Computed values

hexagonal InCuAl2O4 (space group P-6m2, no. 187) (-1.5% [11-20] uniaxial strain) was studied in GGA-PBEsol, where its volume equals 10.7 Å³ per atom.